Calculated properties

We ran r2SCAN on HoNiSb2 (holmium nickel antimonide) [P4/nmm, no. 129] and found that its mass per unit volume is 8.84 g/cm3, its ΔE vs. competing phases is 71 meV/atom and its electronic density of states at the Fermi level N(E_F) is 0.56 per eV per atom.
When CaCrO4 (calcium chromium oxide) [I41/amd, no. 141] is calculated with r2SCAN, the mass per unit volume is 3.17 g/cm3, the ΔE vs. competing phases is -173 meV/atom and the cohesive energy (E_coh) is 5.35 eV per atom. In experiments on CaCrO4 (I41/amd), the density is 3.12 g/cm³.
We ran r2SCAN on Li2GeO3 [Cmc21, no. 36] and found that its mass per unit volume is 3.53 g/cm3, its ΔE vs. competing phases is 5 meV/atom and its cohesive energy (E_coh) is 4.72 eV per atom. In experiments on it, the density is 3.53 g/cm³ (294 K).
When KInO2 (potassium indium oxide) [R-3m, no. 166] is calculated with r2SCAN, the mass per unit volume is 5.33 g/cm3, the ΔE vs. competing phases is -118 meV/atom and the cohesive energy (E_coh) is 4.04 eV per atom.
When LaIrGa2Ge [I4mm] is calculated with r2SCAN, the mass per unit volume is 8.99 g/cm3, the ΔE vs. competing phases is 1 meV/atom, the cohesive energy (E_coh) is 4.92 eV per atom and the electronic density of states at the Fermi level N(E_F) is 0.42 per eV per atom.
When LaNiGa2 intermetallic [Cmcm, no. 63] is calculated with PBEsol, the mass per unit volume is 7.30 g/cm3 and the electronic density of states at the Fermi level N(E_F) is 0.89 per eV per atom.
When LaAl2 intermetallic [P6/mmm, no. 191] is calculated with r2SCAN, the mass per unit volume is 4.15 g/cm3, the cohesive energy (E_coh) is 4.22 eV per atom and the electronic density of states at the Fermi level N(E_F) is 0.525 per eV per atom. Experiment gives LaAl2 (Fd-3m) a density of 4.74 g/cm³ (X-ray density).
When ZrIr2 intermetallic [Pnma, no. 62] is calculated with r2SCAN, the mass per unit volume is 16.18 g/cm3, the cohesive energy (E_coh) is 7.43 eV per atom and the electronic density of states at the Fermi level N(E_F) is 0.573 per eV per atom.